{"formula": "oxygen vacancy in 1:3:2 amorphous In-Ga-Zn oxide (In:Ga:Zn cation ratio)", "case": "mean over samples, Fermi level at the conduction band minimum, against ½O2", "xc": "DFT-r2SCAN", "remark": "a learned potential made the glass; not checked against measurements", "E_f + E_m (lowest formation energy, long-range migration barrier), q = +2 [eV]": 4.09}
{"formula": "interstitial hydrogen in amorphous indium gallium zinc oxide (In:Ga:Zn = 1:1:2)", "case": "162-atom sample no. 4, Fermi level at the conduction band minimum, against ½H2", "xc": "DFT-HSE06", "remark": "a learned potential made the glass; the activation energy is too high, to judge by measurements", "E_f + E_m (lowest formation energy, long-range migration barrier), q = +1 [eV]": 0.27}
{"formula": "interstitial hydrogen in amorphous indium gallium zinc oxide (In:Ga:Zn = 3:2:1)", "case": "174-atom sample no. 7, Fermi level at the conduction band minimum, against ½H2", "xc": "DD-PBE0", "remark": "a learned potential made the glass; the activation energy is too high, to judge by measurements", "E_f + E_m (lowest formation energy, long-range migration barrier), q = +1 [eV]": 0.53}
{"formula": "an O vacancy in amorphous In-Zn oxide (In:Zn = 1:3)", "case": "153-atom sample no. 7, Fermi level at the conduction band minimum, against ½O2", "xc": "HISS", "remark": "a learned potential made the glass; not checked against measurements; corrected for the glass's own relaxation", "E_f + E_m (lowest formation energy, long-range migration barrier), q = +2 [eV]": 3.47}
{"formula": "interstitial hydrogen in amorphous indium gallium zinc oxide (In:Ga:Zn = 2:1:1)", "case": "171-atom sample no. 7, Fermi level at the conduction band minimum, against ½H2", "xc": "DD-PBE0", "remark": "a learned potential made the glass; the activation energy is too high, to judge by measurements", "E_f + E_m (lowest formation energy, long-range migration barrier), q = +1 [eV]": 0.44}
{"formula": "an O vacancy in amorphous In-Ga-Zn oxide (In:Ga:Zn = 1:3:6)", "case": "154-atom sample no. 4, Fermi level at the conduction band minimum, against ½O2", "xc": "DD-PBE0", "remark": "a learned potential made the glass; not checked against measurements; corrected for the glass's own relaxation", "E_f + E_m (lowest formation energy, long-range migration barrier), q = +2 [eV]": 4.87}
{"formula": "H interstitial in an amorphous In-Zn mixed oxide (In:Zn = 5:1 by moles of metal)", "case": "174-atom sample no. 2, Fermi level at the conduction band minimum, against ½H2", "xc": "HSE06 (relaxed in HSE06)", "remark": "a learned potential made the glass; the activation energy is too high, to judge by measurements", "E_f + E_m (lowest formation energy, long-range migration barrier), q = +1 [eV]": -0.41}
{"formula": "an O vacancy in amorphous In-Ga-Zn oxide (In:Ga:Zn = 2:1:3)", "case": "162-atom sample no. 4, Fermi level at the conduction band minimum, against ½O2", "xc": "DFT-HSE06", "remark": "a learned potential made the glass; not checked against measurements; corrected for the glass's own relaxation", "E_f + E_m (lowest formation energy, long-range migration barrier), q = +2 [eV]": 3.03}